Calculated properties

[r2SCAN] Ca2MnIr3 [R-3m]: maximum integrated spin magnetization within an atomic sphere = 3.61 Bohr magnetons
[r2SCAN] Ca3PdPt8 [R-3m]: electronic DOS at the Fermi energy = 0.61 per eV per atom
[r²SCAN+rVV10] C10H14Cl2N8O3 [P-1]: enthalpy of formation = -0.33 eV atom⁻¹
[r2SCAN] Y3Mg3RhCuAl [P-6]: aluminum electric field gradient (Vzz) = 1.82 ×10²¹ V/m², electric field gradient asymmetry η at the aluminum nucleus = 0.00, magnitude of e²qQ/h at the Al site = 6.45 MHz, maximum aluminum nuclear quadrupole resonance (NQR) frequency = 1.93 MHz
[r2SCAN] Hf2MnPd9 [P4/mmm]: magnetization M = 0.37 μB/atom
[r²SCAN shifted to the HSE06 gap] SrAl2O(BO3)2 [R-3c]: refractive index n (λ → ∞) = 1.52, high-frequency dielectric constant = 2.32, refractive index at a wavelength of 589 nm = 1.53, birefringence Δn at long wavelengths = 0.042, birefringence value (Δn) at λ = 589 nm = 0.044, Abbe number Vd = 72
[r²SCAN+rVV10 shifted to the HSE06 gap] RbNaAsS3 [C2/m]: refractive index n (λ → ∞) = 2.06, high-frequency dielectric constant = 4.26, refractive index at a wavelength of 589 nm = 2.22, birefringence Δn at long wavelengths = 0.057, birefringence value (Δn) at λ = 589 nm = 0.234, direct absorption edge (α = 1 μm⁻¹) = 2.57 eV
[r2SCAN] Nb2Mn12P7 [P-6]: maximum integrated spin magnetization within an atomic sphere = 3.39 Bohr magnetons
[r2SCAN] Sr2ScRh4Sn3 [P-4m2]: interband contribution to ε2 at 3 eV = 10, interband contribution to ε2 at 5 eV = 4.6
[r²SCAN+rVV10] K3LiPa2Se6 [C2/m]: nearest-neighbour bond length d(Pa–Se) = 2.87 angstrom, nearest-neighbour bond length d(Li–Se) = 2.95 angstrom, nearest-neighbour bond length d(K–Se) = 3.24 angstrom
[r²SCAN+U] Zn2MnTaO6 [P1]: magnitude of e²qQ/h at the Ta site = 1207 MHz, maximum tantalum nuclear quadrupole resonance (NQR) frequency = 257 MHz
[r2SCAN] LaRuRh2Ga4 [R-3m]: unscreened plasma energy of the conduction electrons = 3.95 eV, lowest principal unscreened plasma frequency = 2.01 eV, lowest plasmon energy = 16.05 eV, solar absorptivity of the opaque material = 46 %, luminous transmittance of a 10 nm thick film = 29 %, spectral extent of optical hyperbolicity = 0.00 eV